Calculated properties

At the MACE-MPA-0 (machine-learned potential) level, Hg substituting for Ga in InCuGa2O4 (P-6m2) (1 in 8) shows a ΔE_sub of 5.1 eV. According to LDA, Al substituting for Si (12-fold site) in TiSi2 (C2/c) (1 in 20) (remark: doubtful: it includes the strain energy of another functional's geometry) has a ΔE_sub of 0.2 eV. At the LDA level, Li(Cu) (site 2 of 3) in Al8Cu3Ru (#21) (site fraction 1/9) shows a ΔE_sub of 0.4 eV. At the PET-OMat-S (machine-learned potential) level, Cd(Al) (site 2 of 5) in ordered W0.5Mo0.5Al5 (#149) (site fraction 1/30) shows a ΔE_sub of 1.5 eV. According to PBEsol, Pb(Mg) (site 2 of 3) in LiMg7 (#187) (site fraction 1/21) (remark: doubtful) has a ΔE_sub of -0.4 eV. At the PBE level, C(N) (next to 3 Hf and 3 Zr) in Zr2Hf2N3 (#160) (-0.8% biaxial strain in the (0001) plane (indexed on the ordered cell), 1 in 12) shows a ΔE_sub of 1.5 eV. At the PBEsol level, Ge(Ga) (next to 2 P and 2 Sb) in AlGa2P2Sb (#44) (-2.25% biaxial strain in the (001) plane ({001} in the parent tetragonal cell), 1/10 doping) shows a ΔE_sub of 1.3 eV. At the PET-OMAD-S (machine-learned potential) level, Hf substituting for La in rhombohedral LaAlO3 (R-3c) (1 in 8) shows a ΔE_sub of 0.0 eV.